| Crystal | System | Functional | Activation barrier from the separately adsorbed reactants [eV] |
|---|---|---|---|
| the reaction Ru(tmm)(CO)3* + O* → Ru(CH2C(CH)CH2)(CO)3* + OH* on Ru(0001) precovered with 5.0 O per nm² | 1.59 nm² cell, tmm: trimethylenemethane | RPBE//rev-vdW-DF2 | 1.49 |